First-principles data

crystal & system & theory & remark & built-in potential at zero displacement field (top minus bottom electron barrier) [V] \\
\hline
(001)-oriented polar orthorhombic Hf$_{0.5}$Zr$_{0.5}$O$_{2}$ (space group Pca2_1) between short-circuited (110)-oriented tungsten electrodes & 8 cation planes thick, ordered alloy, bcc W strained to fit the film, single domain, polarization counted from cubic fluorite, with Ge in place of all the outermost cations at its top interface & r²SCAN+rVV10 & not checked against measurements; an interface reacted; such voltages were far off in lab checks, mostly with the wrong sign & 0.30 \\